DFT-PBEsol run on (100) orthorhombic CaAg2Ga surface [#62], 3.9 Å thin film (remark: doubtful) finished: density of electronic states g(E) within roughly 0.2 eV on either side of the Fermi level = 0.533 states/eV per atom
hybrid DFT (HSE06) run on tetragonal MgCuZn2Se4 [#121] finished: computed band gap = 0.00 eV
DFT (r2SCAN) run on LaRhGa3 [I4mm] finished: density of electronic states g(E) within roughly 0.2 eV on either side of the Fermi level = 0.561 states/eV per atom
r2SCAN+SOC run on orthorhombic MoRh2 [#63] finished: density of electronic states g(E) within roughly 0.4 eV on either side of the Fermi level = 0.757 states/eV per atom
DFT-PBEsol run on (110) monoclinic NiSn6Bi surface [#12], 10.3 Å thin film finished: density of electronic states g(E) within roughly 0.2 eV on either side of the Fermi level = 0.499 states/eV per atom
HSEsol run on (100) tetragonal BaMg2PtAu surface [#107], 4.4 Å thin film (remark: doubtful) finished: density of electronic states g(E) within roughly 0.2 eV on either side of the Fermi level = 0.591 states/eV per atom
DFT (LDA) run on monoclinic K2YBiS4 [#10], neutral yttrium interstitial (Y(i)), 32 atoms per supercell, pure elements as reference (remark: doubtful: it includes the strain energy of another functional's geometry) finished: defect formation enthalpy ΔH_f = -0.89 eV
DFT (LDA) run on SrAlGaS4 [I222] finished: cell volume per atom = 22.0 Å3/atom
DFT-PBEsol run on tetragonal Rb4NaAgLi2Te4 [#121] finished: CBM effective mass = 0.20 m0
DFT-PBEsol run on (010) monoclinic TiVO4 surface [#11], 3.7 Å thin film finished: net spin moment = 0.17 μB per atom
hybrid DFT (HSE06) run on monoclinic Ca2ZnCdAsP [#6] finished: computed band gap = 1.23 eV
DFT-PBEsol run on MnCoGa2 [I4/mmm], neutral Co vacancy, 32-atom cell, from the pure elements finished: defect formation enthalpy ΔH_f = 1.13 eV
vdW-DF3-opt1 run on Rb3Cd2Cl7 [I4/mmm], (100) surface, 7.8 Å film finished: E_vac − E_VBM = 6.12 eV
DFT (r2SCAN) run on orthorhombic TaSi3C4 [#38], neutral silicon vacancy defect (v(Si)) (site 1 of 2), 32-atom supercell finished: mean outward displacement of first-shell atoms from the defect site = 0.226 Å, largest atomic shift in the host crystal = 0.304 Å
r2SCAN+SOC run on hexagonal Ti2PtNiAl2 [#187], neutral aluminum-on-platinum antisite (Al(Pt)), 36-atom supercell finished: density of electronic states g(E) within roughly 0.4 eV on either side of the Fermi level = 0.726 states/eV per atom
DFT-PBEsol run on NiAu6Cu5 [Immm] (remark: without LO-TO splitting) finished: top zone-centre optical mode = 212 cm-1
DFT (r2SCAN) run on (001) tetragonal ZrIn2 surface [#141], 13.6 Å thin film finished: computed band gap = 0.00 eV
DFT (r2SCAN) run on orthorhombic Pb2Sn2Se3Te [#47], bismuth incorporated on the tin sublattice (Bi(Sn)), substitution level 1/8 (remark: doubtful) finished: substitution energy = 0.58 eV
r2SCAN+rVV10 run on β-Co2As2O7 [C2/m], (110) surface, 14.9 Å film (remark: doubtful: the cells may differ in a second way, such as a distortion that only some of them made, so their differences needn't come from the stated change) finished: E_vac − E_VBM = 6.17 eV
DFT (r2SCAN) run on monoclinic Cu3AgSb4S8 [#6] finished: hole eff. mass (directional harmonic avg.) = 1.724 m0, alloy formation enthalpy from the Pnma parent compounds CuSbS2 and AgSbS2 = 4.032 meV atom⁻¹
hybrid DFT (HSE06) run on Sb2S3, neutral S vacancy (site 2 of 3) in a sheet, 30-atom cell (remark: doubtful) finished: CBM depth below vacuum = 3.69 eV
DD-r2SCANH run on cubic ordered Hg0.75Zn0.25S [#215] finished: computed largest energy gap near the Fermi level = 1.035 eV, computed HOMO-LUMO gap = 1.035 eV
hybrid DFT (HSE06) run on hexagonal La3Co3Sb [#176], lead incorporated on the antimony sublattice (Pb(Sb)), substitution level 1/4 (remark: doubtful: the cells may be in different spin or electronic states, so their differences needn't come from the stated change) finished: density of electronic states g(E) within roughly 0.4 eV on either side of the Fermi level = 0.581 states/eV per atom, spin polarization near E_F = -7.61 %, net spin magnetic moment per cell = 16.77 Bohr magnetons, largest local spin magnetic moment μ_spin = 2.100 Bohr magnetons
PET-OMat-S (machine-learned potential) run on orthorhombic W2Ru2Cu3Ni [#69] finished: arithmetic mean of the Voigt and Reuss shear moduli = 72.53 GPa, Hill-averaged Young's modulus = 196.6 GPa, ν_VRH = 0.356, longitudinal sound velocity v_l (polycrystalline) = 5.035 km s⁻¹, polycrystalline transverse sound velocity = 2.383 km s⁻¹, elastic Debye temperature θ_D = 336.8 K
hybrid DFT (HSE06) run on Sc4N2Se3 [C2/m], (010) surface, 5.5 Å film finished: CBM depth below vacuum = 3.20 eV
SCAN run on monoclinic Mg5STe3Se [#8] (remark: doubtful: it includes the strain energy of another functional's geometry) finished: alloy formation enthalpy from the Imm2 parent compounds Mg5SSe4 and Mg5STe4 = 7.022 meV atom⁻¹
DFT (r2SCAN) run on tetragonal HfPtPdCu [#119], neutral copper-on-platinum antisite (Cu(Pt)), 32-atom supercell finished: mean outward displacement of first-shell atoms from the defect site = -0.025 Å, largest atomic shift in the host crystal = 0.052 Å
HSE06+D3(BJ) run on monoclinic Nb2Sn3S10 [#12], ultrathin sheet, 1 monolayer finished: E_vac − E_VBM = 5.93 eV
DFT-PBEsol run on tetragonal MgSc2Pt2 [#127], neutral platinum vacancy defect (v(Pt)), 30 atoms per supercell, pure elements as reference finished: defect formation enthalpy ΔH_f = 2.28 eV
HSEsol run on (010) monoclinic BaCuBiSe3 surface [#11], 10.4 Å thin film finished: computed band gap = 1.58 eV
DFT (r2SCAN) run on Sb3Se4 [R-3m] finished: density of electronic states g(E) within roughly 0.4 eV on either side of the Fermi level = 0.394 states/eV per atom
DFT-PBEsol run on Ba2SrLa4O9 [R3] finished: cell volume per atom = 18.8 Å3/atom